First-principles data

Task: estimate the PBEsol on rescaled r2SCAN geometries result for O trapped at a vacancy in Pd [Fm-3m] (remark: not checked against measurements; run without spin, though r2SCAN would give the crystal moments).
Answer: common logarithm of the vacancy content per matrix atom that puts half of the O in O–vacancy complexes at 100 °C -15.3, common logarithm of the vacancy content per matrix atom that puts half of the O in O–vacancy complexes at 400 °C -8.9 and common logarithm of the vacancy content per matrix atom that puts half of the O in O–vacancy complexes at 800 °C -5.9

Q: What does transition-state theory on rev-vdW-DF2//r2SCAN+rVV10 give for the etch step (*Si)Si(OH)3 + H2O(g) → *SiH + Si(OH)4(g) (H2O breaking the last Si-Si back bond; once the site has reacted with 2 H2O) on H-terminated Si0.5Ge0.5(100)-(2×1) with one H per dimer atom (initial-state bond distances at the Si site: 1.63, 1.64 and 1.65 Å to O, 2.36 Å to another Si, with the 2.36 Å bond breaking, surface cell of 1.22 nm²) (remark: r2SCAN+rVV10 missed its lab check on barriers; one random arrangement of the alloy)?
A: The log₁₀ of the barrier-crossing rate (s⁻¹ per free site) from the gas phase at 25 °C and 1 Torr is -15.7, the log₁₀ of the barrier-crossing rate (s⁻¹ per free site) from the gas phase at 250 °C and 1 Torr is -8.3, the log₁₀ of the barrier-crossing rate (s⁻¹ per free site) from the gas phase at 600 °C and 1 Torr is -4.3, the log10 of the rate constant in s⁻¹ for reaction from the adsorbed state at 25 °C is -11.8, the log10 of the rate constant in s⁻¹ for reaction from the adsorbed state at 250 °C is -1.8 and the log10 of the rate constant in s⁻¹ for reaction from the adsorbed state at 600 °C is 3.4.

Task: estimate the ωB97M-V//ωB97X-D3(BJ) result for the reaction FNO2(g) + e⁻ → FNO⁺(g, loosely bound complex) + O(g) + 2e⁻ (remark: not checked against measurements).
Answer: thermochemical onset at 0 K 14.72 eV

Task: estimate the rev-vdW-DF2 result for the Al(CH3)Cl/Rh(111) adsorption system (remark: some starts fell apart, so it may be short-lived).
Answer: d(Al_ads–Rh_surf), shortest 2.48 Å, d(Cl_ads–Rh_surf), shortest 2.44 Å, Al–C bond distance in the adsorbate 1.96 Å, C–H bond distance in the adsorbate 1.10 Å and Al–Cl bond distance in the adsorbate 2.30 Å

Q: What does HSE06-D3(BJ)//r2SCAN+rVV10 give for the reaction Ru(dmbd)(CO)3 → Ru(dmbd)(CO)2* + CO (Ru(dmbd)(CO)3 = tricarbonyl(2,3-dimethylbutadiene)ruthenium) at a full inhibitor layer of trimethoxy(propyl)silane (bound by Si(nPr)(OMe)3 + H* → SiC5H13O2* + CH4O; 2.8 per nm²) on amorphous SiO2 with 4.1 OH per 100 Å² of surface (1.45 nm² surface unit cell) (remark: not checked against measurements; from a constrained structure, not a true saddle; one patch of a glass that a learned potential made; the slab has a lower form)?
A: The transition-state energy referenced to the reactants at infinite separation is 4.68 eV and the activation barrier from the adsorbed state is 5.29 eV.

Task: estimate the rev-vdW-DF2 result for the band of the bend of OH bonded to two Hf (the 2nd highest in wavenumber of 3 such; one mode per cell) at the reacting site after the step OH* + EtSH → SEt* + H2O on hydroxylated (-111)-oriented monoclinic HfO2 surface with 2.3 × 10¹⁴ terminal and 2.3 × 10¹⁴ bridging OH per cm² (1.3 nm² supercell) (remark: not checked against measurements; the product may have lower forms).
Answer: IR band intensity per simulation cell (electric field along the surface normal) 16 km/mol

Q: What does ωB97M-V/C-PCM//B3LYP-D4 give for Si-Ge bond oxidation by H2O2 + HF in water (SiGe, cluster model Si(GeH3)(OH)2-GeH3) (3 extra waters included explicitly, relative to the preassociated etchant at 1 M, multistep oxidation path) (remark: this method missed its lab check; ωB97M-V's barriers for Ge and SiGe are far above those from measured etch rates)?
A: The Gibbs energy of activation at 25 °C taken as the largest increase from the reactants or any preceding minimum is 85.7 kJ mol⁻¹ and the log10 of the pseudo-first-order Eyring rate constant per bond in s⁻¹ at 25 °C and 1 mol/L preassociated etchant is -2.2.

Task: estimate the binary-encounter-Bethe (BEB) theory on Hartree-Fock orbitals with an ωB97M-V threshold result for gaseous Nb(NtBu)(OH)3 (name: (tert-butylimido)trihydroxoniobium) (remark: not checked against measurements; Hartree-Fock's electronic state may differ from DFT's).
Answer: total electron ionization cross section at 10 eV 0.198 Å², total electron ionization cross section at 12 eV 0.743 Å², total electron ionization cross section at 15 eV 2.10 Å², total electron ionization cross section at 20 eV 6.43 Å², total electron ionization cross section at 30 eV 13.3 Å² and total electron ionization cross section at 50 eV 19.4 Å²

Q: What does r2SCAN on HSE06 geometries give for interstitial C in β-silicon nitride (charge +3, spin 1/2, about Cs symmetry, nucleus: Si with 4 N at 1.67 to 1.89 Å and 1 C at 2.18 Å, 2.18 Å from the atom with the most spin, mean of 2 alike) (remark: the isotropic part lacks core polarization)?
A: The isotropic part of the ²⁹Si hyperfine tensor is -11.3 MHz and the b(²⁹Si) (A∥ = a + 2b) is -0.51 MHz.

Task: estimate the ωB97M-V//ωB97X-D3(BJ) result for the gas-phase dissociative ionization e⁻ + CuCp(OH2) → Cu(OH2) + Cp⁺ + 2 e⁻ (remark: not checked against measurements).
Answer: thermochemical onset at 0 K 11.33 eV

Q: What does vdW-DF2 give for trisilylamine adsorbed on Ru(0001), with a quarter layer of O in hcp hollows (2×2) (molecular adsorption, coverage 0.99 nm⁻²) (remark: at best metastable, as a reacted form is lower in r2SCAN+rVV10)?
A: The length of the shortest adsorbate-to-surface H-Ru bond is 1.88 Å.

Q: What does DD-PBE0 on HSE06 geometries give for interstitial Zn in silicon (charge +1, spin 1/2, about Td symmetry, nucleus: Si with 4 Si at 2.36 Å, 7.08 Å from the atom with the most spin, mean of 4 alike) (remark: probably depends on the cell's size; the isotropic part lacks core polarization)?
A: The isotropic part of the ²⁹Si hyperfine tensor is -2.75 MHz and the b(²⁹Si) (A∥ = a + 2b) is 0.01 MHz.

Q: What does PBEsol ΔSCF on r2SCAN+rVV10 geometries give for an O atom (in C5HF6O2; bonded to C, and to Zn of the surface) of reacted hexafluoroacetylacetone (enol) (split into C5HF6O2 (on In and Zn) and H (on O)) on bare a-InGaZnO4 surface (surface coverage 0.86 nm⁻²) (remark: not checked against measurements; one small patch, and a learned potential made the glass; other products may be lower)?
A: The core-level O 1s binding-energy shift (relative to O bonded to C in gaseous Hhfac) is -0.77 eV.

Task: estimate the ωB97X-D3(BJ) result for gaseous SiH3(OiPr) (name: isopropoxysilane).
Answer: center–ligand internuclear distance R(Si–H) 1.490 Å, d(Si–O) 1.643 Å, minimum bond angle θ(H–Si–H) 108 degrees, θ_max(H–Si–H) 110 degrees, smallest angle between Si–H and Si–O bonds at the same Si atom 107 degrees and largest H–Si–O bond angle 112 degrees

Q: What does ωB97X-D3(BJ) give for gaseous Zr(OtBu)3⁺ (singlet, cation of: tris(tert-butoxo)zirconium)?
A: The stockholder (Hirshfeld) charge on Zr is 1.11 e and the Hirshfeld charge on each tert-butoxo ligand is -0.04 e.

Task: estimate the RPBE//rev-vdW-DF2 result for CH3CH(CH2)CH3 ligand loss, Al(CH3CH(CH2)CH3)(CH2CHCH2)* → Al(CH2CHCH2)* + CH3CH(CH2)CH3*, on the Al/Rh-terminated (110) face of RhAl (remark: this method puts whole depositions too far uphill).
Answer: reaction energy for separately adsorbed reactants and products 0.37 eV

Task: estimate the LAK on r2SCAN geometries result for an O atom (bonded to 3 Ga; 3.01 Å from the defect) at interstitial H (charge -1; as H on metal; nearest metals Zn at 1.7 Å, Ga at 1.9 Å, Ga at 2.5 Å, Ga at 2.8 Å and Zn at 3.1 Å) in In-Ga-Zn oxide (amorphous, 1:2:1 metal atomic ratio) (remark: such values missed their lab check; a learned potential made the glass; usually not the lowest form at this charge; includes a lasting rearrangement of the glass).
Answer: C_Q (e²qQ/h) of ¹⁷O 5.52 MHz

Task: estimate the RPBE result for B substituting on the Si site at the (211) twin interface in C11b-type WSi2 (solute coverage of one atom per 0.85 nm²) (remark: not checked against measurements).
Answer: Rice-Wang change in work of separation per solute atom, solute at its most stable site on either fracture surface (negative if embrittling) 0.91 eV

Q: What does B2GP-PLYP-D3(BJ)//ωB97X-D3(BJ) give for the gas-phase dissociation Zn(allyl)2 → Zn(allyl) + allyl (remark: not checked against measurements)?
A: The ΔE_diss(0 K) is 2.33 eV.

Q: What does r2SCAN+rVV10 give for a 3-layer WSe2 slab with the stacking sequence AbA-CaC-AbA (stacking listed bottom to top, anions in uppercase, symmetric dual-gate doping, electronic temperature 300 K, fixed atomic positions, step = top minus bottom vacuum potential, both extrapolated to the midplane between the outermost atoms) (remark: this method missed its lab check)?
A: The out-of-plane potential step at hole sheet concentration p_s = 3×10¹³ cm⁻² is 0.0 mV, the out-of-plane potential step at hole sheet concentration p_s = 1×10¹³ cm⁻² is 0.0 mV, the out-of-plane potential step at hole sheet concentration p_s = 0.3×10¹³ cm⁻² is 0.0 mV, the electrostatic potential step Δφ in the undoped limit is 0.0 mV, the electrostatic potential jump at a sheet electron density of 0.3×10¹³ cm⁻² is 0.0 mV and the electrostatic potential jump at a sheet electron density of 1×10¹³ cm⁻² is 0.0 mV.

Task: estimate the DFT-r2SCAN result for a B dopant on a Si site complexed with a N dopant on a C site in 4H-silicon carbide [P63mc, #186] (4H polytype, charge 0, C3v symmetry, atom: the defect's N, with 3 Si as neighbours).
Answer: Einstein frequency along the stiffest axis (all other atoms fixed) 713 cm-1, ν̃_E (intermediate-stiffness axis, all other atoms fixed) 707 cm-1 and Einstein-oscillator wavenumber ν̃_E for one atom vibrating along its axis of smallest force constant in an otherwise rigid lattice 460 cm-1

Q: What does one-shot HSE06 on r2SCAN+rVV10 orbitals and geometries give for a free-standing (001) slab of tetragonal (P42/nmc) Hf0.5Zr0.5O2 with 5 cation layers (indices in the a, b, c = 3.6, 3.6, 5.2 Å setting, Hf/Zr alternating plane by plane, adsorbate-free) (remark: not checked against measurements; the k-mesh can miss a band edge)?
A: The ionisation energy (mean of both faces) is 8.39 eV, the electron affinity E_vac − E_C (avg. of both sides) is 3.08 eV and the theoretical energy gap (counting any surface states) is 5.31 eV.

Task: estimate the ωB97M-V//ωB97X-D3(BJ) result for the gas-phase ion-pair formation e⁻ + SiH3(CH2SiMe3) → SiH3⁻ + CH2SiMe3⁺ (rearranged) + e⁻ (remark: not checked against measurements).
Answer: thermochemical onset at 0 K 8.71 eV

Q: What does PBEsol on HSE06 geometries give for Fe on Al's site in α-Al2O3 [R-3c] (charge -2, spin 3/2, about C3 symmetry, nucleus: O with 3 Al at 1.77 to 1.87 Å and 1 Fe at 2.02 Å, 2.02 Å from the atom with the most spin, mean of 3 alike)?
A: The isotropic ¹⁷O HFCC is -6.72 MHz, the oxygen-17 anisotropic hyperfine constant b, defined by A∥ = a + 2b is -1.71 MHz, the ¹⁷O nuclear quadrupole coupling e²Qq/h is 1.83 MHz and the site spin magnetisation (Voronoi-cell integration) is 0.034 electrons.